DFT results

r²SCAN+SOC predicts that La5Ca (space group P4/mmm, No. 123) (remark: doubtful: it includes the strain energy of another functional's geometry) has an E_form of 0.02 eV/atom.
PET-MAD-S 1.6 (machine-learned potential) gives BaCuGa2 (space group Cmcm) an average volume per atom of 22.8 Å³/atom.